DFT results

We ran HSE06 on the Si⁰–Si²⁺–O hop of oxygen in model A of the interface between (001) silicon and SiO2 (entry path 12, Si–Si bond length 2.33 Å, Si–O–Si bond angle 138°) and found that its formation energy referenced to the atom in crystalline Si is -0.44 eV, its reaction energy of the hop is 4.60 eV and its activation barrier E_a for the diffusion jump is 5.04 eV. When P hopping along O-Si⁴⁺-O in amorphous SiO2 with an oxygen vacancy (around 113: Si-O-Si 148° and 147°) is calculated with HSE06 (VASP, on relaxed structures, arrangements: 3), the formation energy referenced to the atom in crystalline Si is 3.20 eV. When Ge migration along Si⁴⁺-O-Si⁴⁺ in amorphous SiO2 containing an oxygen vacancy (across site 25, Si-O-Si angle 132°) is calculated with HSE06, the formation energy referenced to the atom in crystalline Si is 3.67 eV. When Si hopping along Si³⁺-O-Si⁴⁺ at a Si(110)/SiO2 interface, model C (across 13: Si-O-Si 136°) at +3.2% strain is calculated with HSE06, the formation energy referenced to the atom in crystalline Si is 2.49 eV and the reaction energy of the hop is 0.07 eV. When Ga migration along the Si⁰–Si³⁺–O path at the Si(110)/SiO2 interface (model A, entry 34, Si–Si = 2.42 Å, Si–O–Si = 143°) is calculated with HSE06, the formation energy referenced to the atom in crystalline Si is 2.15 eV, the reaction energy of the hop is 0.350 eV and the activation barrier E_a for the diffusion jump is 1.74 eV. We ran r²SCAN (CP2K, relaxed, arrangements: 3) on the Si³⁺–Si³⁺–O jump of B in model B of the SiO2/Si(001) interface (entry 2, 2.26 Å Si–Si bond, 125° Si–O–Si angle) and found that its formation energy referenced to the atom in crystalline Si is 4.29 eV. When As hopping along O-Si⁴⁺-O in amorphous SiO2, model A (around 53: Si-O-Si 132° and 145°) is calculated with HSE06, the formation energy referenced to the atom in crystalline Si is 2.29 eV.